- GaInZnO4 (R3m, rhombohedral), F-for-O substitution (F_O), ordered model, (1 Ga + 3 Zn)-coordinated O site, charge +1, no free-carrier scattering, 1e20 defects/cm³, 300 K, relaxation-time approximation: HSE06 (partly with r2SCAN force constants) + T-matrix and Boltzmann transport (remark: the same calculation in r2SCAN missed its lab check on dopants that give free carriers; the defect's scattering is probably a little low; the real, disordered material conducts heat much less well) phonon mean free path (below which 50% of the heat is carried) 180 nm
- pristine (10-10) surface of wurtzite ZnO, ordered monolayer of the alcohol C10H5F17O (R-OH → RO* + H*, R = 1H,1H,2H,2H-perfluorodecyl, H* on a surface anion), 2.39 molecules per nm², 2 per cell: optB88-vdW on rev-vdW-DF2 geometries (remark: this kind of calculation missed its lab check; such changes were mostly too negative; protons moved, so the layer isn't quite the equation's product) change in work function on coating (the step in the vacuum level, with no band bending) 0.02 eV